Calculated properties

## Sr6In2N [Fm-3m]
r2SCAN results
formation energy per atom: -0.5 eV per atom

## Ca2PdGa3 [Cm]
r2SCAN results
formation energy per atom: -0.7 eV per atom

## KPt2In3 [C2/m]
r2SCAN results
formation energy per atom: -0.5 eV per atom

## Ba5In [C2/m]
r2SCAN+rVV10 results
formation energy per atom: -0.2 eV per atom

## CaLaN [P4/nmm]
r2SCAN results
formation energy per atom: -1.0 eV per atom

## AuSi [Cmcm]
r2SCAN+rVV10 results
formation energy per atom: 0.0 eV per atom

## Y3CoRh [P2_1/m]
r2SCAN results
formation energy per atom: -0.4 eV per atom

## Bi3Te [Pmm2]
r2SCAN+rVV10 results
formation energy per atom: 0.0 eV per atom

## ScIn [P4/mmm]
r2SCAN results
formation energy per atom: -0.6 eV per atom

## CuAl7W12O48 [P1]
PBE0 results
formation energy per atom: -2.3 eV per atom

## YSiO [P4/nmm]
PBEsol results
formation energy per atom: -2.1 eV per atom

## Ni2FeSbO6 [R3]
r2SCAN+U results
formation energy per atom: -1.5 eV per atom

## AgIrS2 [P2_1/m]
r2SCAN+rVV10 results
formation energy per atom: -0.4 eV per atom

## Po(NS)(NS2)7(AsF6)8 [Cm]
rev-vdW-DF2 results
formation energy per atom: -1.4 eV per atom

## Ba2Ta2O7 [Imma]
r2SCAN results
formation energy per atom: -3.3 eV per atom

## PtBi3 [Im-3]
r2SCAN results
formation energy per atom: -0.2 eV per atom